At the PBE0 level, carbon incorporated on the oxygen sublattice complexed with tungsten incorporated on the indium sublattice in bixbyite indium sesquioxide in Ia-3 (remark: a level of C_O–W_In may be missing) shows a transition level above valence band (+3/+1) of 2.19 eV.
At the r²SCAN with HSE06 band edges level, the hydrogen interstitial in tetragonal yttrium oxide fluoride in P4/nmm (in the growth regime where the defect forms most readily) shows a formation energy with Fermi level in mid gap of 2.10 eV.
According to r²SCAN+rVV10 with HSE06 band edges, Li on Hg's site in Mg2HgSe3 in Cc (remark: further charges may be stable) has a unpaired electrons (charge 0) of 1 and a unpaired electrons (charge -1) of 0.00.
According to r²SCAN+rVV10, the orthorhombic ordered Mg0.75Hg0.25Se (110) surface in Pmn2_1 (terminated by MgSe over MgSe and MgSe) has an outer atoms move out from slab middle (Mg) of -0.52 Å and an outer atoms move out from slab middle (Se) of 0.16 Å.
At the DD-RSH-CAM level, nickel incorporated on the sodium sublattice in antifluorite disodium sulfide in Fm-3m shows a transition level above valence band (+1/0) of 4.14 eV and a transition level below conduction band (+1/0) of 0.81 eV.
According to r²SCAN, a nitrogen monovacancy in orthorhombic disilicon dinitride oxide in Cmc2_1 (remark: v_N can rearrange into a lower defect; at or just beyond a band edge in HSE06) has a transition level above valence band (-2/-3) of 6.08 eV.
At the r²SCAN+rVV10 level, CrGeS3 in R-3 shows an exfoliation energy of 20.4 meV/Å², an exfoliation energy of 63 meV/atom, a layer ionisation energy of 6.35 eV, a layer electron affinity of 4.47 eV and a layer thickness between outermost nuclei of 3.11 Å.
According to r²SCAN with HSE06 band edges, an oxygen monovacancy in high-temperature monoclinic bismuth(III) phosphate (4f site at (0.17, 0.58, 0.21)) (remark: further charges may be stable) has a zero phonon line (electron capture at charge +1) of 3.02 eV, a relaxation energy (electron capture at charge +1) of 1.87 eV, a mean phonon energy (electron capture at charge +1) of 29 meV, a classical barrier to nonradiative capture (electron capture at charge +1) of 0.18 eV, an emission peak if radiative (electron capture at charge +1) of 1.15 eV and an emission width at 300 K (electron capture at charge +1) of 0.77 eV.
At the r²SCAN+rVV10 level, the trigonal ordered Ba0.5Sr0.5AgP (0001) surface in P-3m1 (terminated by half a layer of Ba over AgP) (remark: The ionisation energy lies outside the usual range, so it may be wrong) shows a surface energy of 1.03 J/m².
According to r²SCAN+U+rVV10, trigonal Mo3SeCl7 in P3m1 has an exfoliation energy of 13.0 meV/Å², an exfoliation energy of 55 meV/atom, a layer step in vacuum level of 0.15 eV and a layer thickness between outermost nuclei of 3.02 Å.
At the HSE06 level, nitrogen incorporated on the tellurium sublattice complexed with the hydrogen interstitial in cubic zinc telluride in F-43m shows a net spin moment (charge 0) of 0 μB.
According to r²SCAN, the monoclinic TiSi2O6 (11-1) surface in C2/c (terminated by O over Si) has a filled surface states above valence top of 0.42 eV and a tensile surface stress averaged over directions of -0.3 N/m.
At the r²SCAN+U level, the (10-14) surface of rhodochrosite (MnCO3) in R-3c (ending in O over MnCO) shows a filled surface states above valence top of 0.23 eV and a tensile surface stress averaged over directions of 1.4 N/m.
According to HSE06, a chemically disordered alloy of Cr0.25Sb1.75S3 in P1 (remark: The cell didn't keep the structure that is given, since its atoms moved up to 1.2 Å from their sites, so its values are those of a distorted form) has a theoretical band gap of 1.21 eV.
According to r²SCAN, the thortveitite-type indium pyrosilicate (001) surface (terminated by half a layer of In over 2 O) has a filled surface states above valence top of 0.64 eV and a tensile surface stress averaged over directions of -1.0 N/m.
According to r²SCAN with HSE06 band edges, antisite aluminum on the copper sublattice in monoclinic ordered CuAlTe0.5S1.5 in C2 (in the growth regime where the defect forms most readily) (remark: further charges may be stable) has a formation energy with Fermi level in mid gap of 1.57 eV.
According to r²SCAN+rVV10, monoclinic PaICl in C2/m has an energy of formation of -1.40 eV per atom.
At the r²SCAN level, the (10-11) surface of Zr5ZnSb3 in P63/mcm (ending in half a plane of Zn over Zr) shows a tensile surface stress averaged over directions of 1.7 N/m.
At the r²SCAN level, the cubic ZrMn4Al (110) surface in F-43m (terminated by half a layer of Mn over ZrMn2Al) shows a moment within spheres of topmost atoms (Mn) of 3.99 μB.
According to r²SCAN, yttrium dissolved at low concentration in L12 NiPt3 in Pm-3m (remark: it replaces Ni) has a heat of solution at saturation of 1.09 eV and a change of volume of 12.7 Å³ per solute atom.
At the r²SCAN level, the orthorhombic molybdenum mononitride (001) surface in Pnma (terminated by N over Mo) shows a work function of 4.40 eV. Experiment gives MoN (phase not stated) a work function of 5.33 eV (capacitor top electrode material).
According to r²SCAN+rVV10, triclinic C12H9Ag3As2N2O12 in P-1 has a nearest neighbours (O–H) of 0.99 Å, a nearest neighbours (C–H) of 1.08 Å, a nearest neighbours (O–N) of 1.22 Å, a nearest neighbours (C–O) of 1.33 Å, a nearest neighbours (C–C) of 1.38 Å and a nearest neighbours (As–O) of 1.67 Å.
According to HSE06, the (110) surface of MgAl2SiN4 in I-42m (ending in MgSiN2 over N, from the bulk band edges) has an ionization potential of 6.26 eV.
At the r²SCAN with HSE06 band edges level, interstitial Li in KH in Fm-3m (in equilibrium with the phases into which the crystal would decompose) shows a formation energy with Fermi level at valence band top (charge +1) of -2.15 eV and a formation energy with Fermi level at valence band top (charge 0) of 2.21 eV.
According to r²SCAN with HSE06 band edges, chromium incorporated on the gallium sublattice in orthorhombic gallium sesquisulfide in Imm2 (in the growth regime where the defect forms most readily) has a formation energy with Fermi level in mid gap of 1.43 eV.
According to r²SCAN with HSE06 band edges, N on O's site in Ba2InSbO6 in Fm-3m has a unpaired electrons (charge +1) of 2, a unpaired electrons (charge 0) of 1 and a unpaired electrons (charge -1) of 0.00.
According to r²SCAN, the (100) surface of LaPt2Ge2 in P4/nmm (ending in LaPt2Ge2 over LaPt2Ge2) has an outer atoms move out from slab middle (La) of -0.14 Å.
According to HSE06, the (001) surface of CdZnTeSe in Cc (ending in Zn (out of CdZn) over TeSe, from the bulk band edges) has an ionization potential of 5.71 eV.
According to r²SCAN with HSE06 band edges, lead incorporated on the bismuth sublattice in roterbärite (BiCuPdSe3) (in the growth regime where the defect forms most readily) has a formation energy with Fermi level at valence band top (charge 0) of 0.70 eV and a formation energy with Fermi level at valence band top (charge -1) of 0.76 eV.
According to r²SCAN, the antiperovskite Ca3PbO (110) surface (terminated by half a layer of Ca over CaPbO) has an outer atoms move out from slab middle (Ca) of -0.38 Å.
According to r²SCAN+rVV10 with HSE06 band edges, a palladium self-interstitial in monoclinic palladium(II) selenite in C2/m (chemical potentials set by the host's decomposition products) has a formation energy with Fermi level in mid gap of 1.96 eV.
According to r²SCAN, the (0001) surface of akimotoite (MgSiO3) in R-3 (ending in Mg over 3 O) has a surface energy of 1.22 J/m².